r²SCAN+rVV10 gives a vacuum-separated ZrO<sub>2</sub> (111) slab containing 5 cation planes and constructed from the non-centrosymmetric orthorhombic structure (space group Pca2_1) (P along [001], double-sided H<sub>2</sub>O adsorption (3 per face) with 1 H⁺ removed at P+ and re-adsorbed at P−, all per 46 Å² cell) (remark: not checked against measurements) a mean cation Bader charge in cation layer 1 (counted from the polarization's positive face) of 2.67 e, a mean cation Bader charge in cation layer 2 (counted from the polarization's positive face) of 2.68 e, a mean cation Bader charge in cation layer 3 (counted from the polarization's positive face) of 2.68 e, a mean cation Bader charge in cation layer 4 (counted from the polarization's positive face) of 2.68 e and a mean cation Bader charge in cation layer 5 (counted from the polarization's positive face) of 2.68 e.
r²SCAN+rVV10 gives a vacuum-separated Hf<sub>0.5</sub>Zr<sub>0.5</sub>O<sub>2</sub> (010) slab containing 4 cation planes and constructed from the non-centrosymmetric orthorhombic structure (space group Pca2_1) (polar c axis, layer-by-layer Hf/Zr ordering, no adsorbates) (remark: not checked against measurements) a mean cation Bader charge in cation layer 1 (counted from the surface, mean of both faces) of 2.58 e and a mean cation Bader charge in cation layer 2 (counted from the surface, mean of both faces) of 2.66 e.